{"formula": "TlGaGeF6", "sg": "C2", "xc": "r2SCAN meta-GGA", "Tl 6s PDOS per atom integrated over occupied states": 1.9, "centroid of the occupied Tl 6s PDOS (E_VBM = 0) [eV]": -2.01, "Tl 6p PDOS per atom integrated over occupied states": 0.3, "centroid of the occupied Tl 6p PDOS (E_VBM = 0) [eV]": -3.02, "Ga 4s PDOS per atom integrated over occupied states": 0.4, "centroid of the occupied Ga 4s PDOS (E_VBM = 0) [eV]": -6.35}
{"formula": "Ba6RhPd2Pt", "sg": "R3", "xc": "r2SCAN meta-GGA", "Pt 5d PDOS per atom integrated over occupied states": 9.5, "DOS-weighted average of E − EF over occupied Pt 5d states [eV]": -2.74}
{"formula": "Ba5Sn2Te2", "sg": "Cmce", "xc": "r²SCAN+rVV10", "Te 5s PDOS per atom integrated over occupied states": 1.9, "centroid of the occupied Te 5s PDOS (E_VBM = 0) [eV]": -11.29, "Te 5p PDOS per atom integrated over occupied states": 5.4, "centroid of the occupied Te 5p PDOS (E_VBM = 0) [eV]": -3.05}
{"formula": "YZrFe6B4", "sg": "Pmmm", "xc": "r2SCAN meta-GGA", "B 2p PDOS per atom integrated over occupied states": 2.7, "DOS-weighted average of E − EF over occupied B 2p states [eV]": -3.91}
{"formula": "Ca2Rh4GaGe3", "sg": "P-4m2", "xc": "r2SCAN meta-GGA", "Ge 4s PDOS per atom integrated over occupied states": 1.4, "DOS-weighted average of E − EF over occupied Ge 4s states [eV]": -9.34, "Ge 4p PDOS per atom integrated over occupied states": 2.9, "DOS-weighted average of E − EF over occupied Ge 4p states [eV]": -3.64}
{"formula": "Mg2Pt3CuSi4", "sg": "P-4m2", "xc": "r2SCAN meta-GGA", "Pt 5d PDOS per atom integrated over occupied states": 9.0, "DOS-weighted average of E − EF over occupied Pt 5d states [eV]": -4.79, "Cu 3d PDOS per atom integrated over occupied states": 9.7, "DOS-weighted average of E − EF over occupied Cu 3d states [eV]": -3.73, "Si 3p PDOS per atom integrated over occupied states": 3.1, "DOS-weighted average of E − EF over occupied Si 3p states [eV]": -4.41}
{"formula": "CaMg3Ni", "sg": "Cmmm", "xc": "r2SCAN meta-GGA", "Ni 3d PDOS per atom integrated over occupied states": 9.2, "DOS-weighted average of E − EF over occupied Ni 3d states [eV]": -1.43}
{"formula": "C10H18N2O6", "sg": "P21", "xc": "r²SCAN+rVV10", "N 2p PDOS per atom integrated over occupied states": 4.0, "centroid of the occupied N 2p PDOS (E_VBM = 0) [eV]": -6.74}
{"formula": "AgNiFeF6", "sg": "P-31c", "xc": "r²SCAN+U", "F 2p PDOS per atom integrated over occupied states": 5.7, "centroid of the occupied F 2p PDOS (E_VBM = 0) [eV]": -4.44}
{"formula": "K4LaNp3O12", "sg": "C2/m", "xc": "r²SCAN+U", "K 3p PDOS per atom integrated over occupied states": 6.0, "centroid of the occupied K 3p PDOS (E_VBM = 0) [eV]": -12.85, "La 5d PDOS per atom integrated over occupied states": 1.1, "centroid of the occupied La 5d PDOS (E_VBM = 0) [eV]": -3.62, "La 4f PDOS per atom integrated over occupied states": 0.3, "centroid of the occupied La 4f PDOS (E_VBM = 0) [eV]": -2.64}
{"formula": "La3YSb2", "sg": "Ibam", "xc": "r²SCAN+rVV10", "Sb 5s PDOS per atom integrated over occupied states": 1.5, "DOS-weighted average of E − EF over occupied Sb 5s states [eV]": -9.43, "Sb 5p PDOS per atom integrated over occupied states": 3.7, "DOS-weighted average of E − EF over occupied Sb 5p states [eV]": -2.76}
{"formula": "BaAuInSn2", "sg": "Imm2", "xc": "r2SCAN meta-GGA", "Ba 5p PDOS per atom integrated over occupied states": 6.0, "DOS-weighted average of E − EF over occupied Ba 5p states [eV]": -14.16, "Au 5d PDOS per atom integrated over occupied states": 9.6, "DOS-weighted average of E − EF over occupied Au 5d states [eV]": -5.06, "In 5s PDOS per atom integrated over occupied states": 1.4, "DOS-weighted average of E − EF over occupied In 5s states [eV]": -5.22}
{"formula": "Sr2CuGe2O7", "sg": "P-421m", "xc": "r2SCAN meta-GGA", "Cu 3d PDOS per atom integrated over occupied states": 9.2, "centroid of the occupied Cu 3d PDOS (E_VBM = 0) [eV]": -1.84, "Ge 4s PDOS per atom integrated over occupied states": 0.5, "centroid of the occupied Ge 4s PDOS (E_VBM = 0) [eV]": -7.77, "Ge 4p PDOS per atom integrated over occupied states": 1.0, "centroid of the occupied Ge 4p PDOS (E_VBM = 0) [eV]": -4.84}
{"formula": "Zr4GeC2", "sg": "Cmcm", "xc": "r2SCAN meta-GGA", "C 2p PDOS per atom integrated over occupied states": 3.3, "DOS-weighted average of E − EF over occupied C 2p states [eV]": -2.94}
{"formula": "SrMg2Ge", "sg": "P4/nmm", "xc": "r2SCAN meta-GGA", "Ge 4s PDOS per atom integrated over occupied states": 1.7, "DOS-weighted average of E − EF over occupied Ge 4s states [eV]": -8.51, "Ge 4p PDOS per atom integrated over occupied states": 4.5, "DOS-weighted average of E − EF over occupied Ge 4p states [eV]": -2.26}
{"formula": "RbLaCdCl6", "sg": "P-31c", "xc": "r²SCAN+rVV10", "Rb 4p PDOS per atom integrated over occupied states": 6.0, "centroid of the occupied Rb 4p PDOS (E_VBM = 0) [eV]": -8.02, "La 5d PDOS per atom integrated over occupied states": 1.5, "La 4f PDOS per atom integrated over occupied states": 0.2, "centroid of the occupied La 4f PDOS (E_VBM = 0) [eV]": -0.55, "Cd 4d PDOS per atom integrated over occupied states": 10}
{"formula": "Ca2Ni4Ge3P", "sg": "P-4m2", "xc": "r2SCAN meta-GGA", "Ni 3d PDOS per atom integrated over occupied states": 8.9, "DOS-weighted average of E − EF over occupied Ni 3d states [eV]": -2.20, "Ge 4s PDOS per atom integrated over occupied states": 1.6, "DOS-weighted average of E − EF over occupied Ge 4s states [eV]": -9.05, "Ge 4p PDOS per atom integrated over occupied states": 3.3, "DOS-weighted average of E − EF over occupied Ge 4p states [eV]": -3.33}
{"formula": "CdMnPuO6", "sg": "P-31c", "xc": "r²SCAN+U", "Pu 5f PDOS per atom integrated over occupied states": 4.7, "centroid of the occupied Pu 5f PDOS (E_VBM = 0) [eV]": -2.05, "O 2p PDOS per atom integrated over occupied states": 4.7, "centroid of the occupied O 2p PDOS (E_VBM = 0) [eV]": -2.97}
{"formula": "HfAu4Zn5", "sg": "P4/mmm", "xc": "r2SCAN meta-GGA", "Hf 5d PDOS per atom integrated over occupied states": 3.6, "DOS-weighted average of E − EF over occupied Hf 5d states [eV]": -1.89, "Au 5d PDOS per atom integrated over occupied states": 9.8, "DOS-weighted average of E − EF over occupied Au 5d states [eV]": -5.14, "Zn 3d PDOS per atom integrated over occupied states": 10, "DOS-weighted average of E − EF over occupied Zn 3d states [eV]": -7.78}
{"formula": "V8Ga4CN3", "sg": "P-3m1", "xc": "r2SCAN meta-GGA", "C 2p PDOS per atom integrated over occupied states": 3.2, "DOS-weighted average of E − EF over occupied C 2p states [eV]": -4.73, "N 2p PDOS per atom integrated over occupied states": 4.1, "DOS-weighted average of E − EF over occupied N 2p states [eV]": -6.53}
{"formula": "MgGaRhO4", "sg": "Imma", "xc": "r2SCAN meta-GGA", "O 2p PDOS per atom integrated over occupied states": 5.1, "centroid of the occupied O 2p PDOS (E_VBM = 0) [eV]": -4.43}
{"formula": "La2Ag5Zn3", "sg": "Ibam", "xc": "r2SCAN meta-GGA", "La 5d PDOS per atom integrated over occupied states": 2.5, "DOS-weighted average of E − EF over occupied La 5d states [eV]": -2.11, "La 4f PDOS per atom integrated over occupied states": 0.2, "DOS-weighted average of E − EF over occupied La 4f states [eV]": -1.75, "Ag 4d PDOS per atom integrated over occupied states": 9.8, "DOS-weighted average of E − EF over occupied Ag 4d states [eV]": -5.12}
{"formula": "TaNb(PO4)3", "sg": "R3c", "xc": "r2SCAN meta-GGA", "Ta 5d PDOS per atom integrated over occupied states": 2.0, "centroid of the occupied Ta 5d PDOS (E_VBM = 0) [eV]": -7.80, "Nb 4d PDOS per atom integrated over occupied states": 2.6, "centroid of the occupied Nb 4d PDOS (E_VBM = 0) [eV]": -5.70, "P 3p PDOS per atom integrated over occupied states": 1.0, "centroid of the occupied P 3p PDOS (E_VBM = 0) [eV]": -8.90}
{"formula": "C2H13NO12Se2U", "sg": "P-1", "xc": "r²SCAN+rVV10", "U 5f PDOS per atom integrated over occupied states": 2.6, "centroid of the occupied U 5f PDOS (E_VBM = 0) [eV]": -1.32, "C 2p PDOS per atom integrated over occupied states": 3.1, "centroid of the occupied C 2p PDOS (E_VBM = 0) [eV]": -3.16, "O 2p PDOS per atom integrated over occupied states": 4.8, "centroid of the occupied O 2p PDOS (E_VBM = 0) [eV]": -2.41}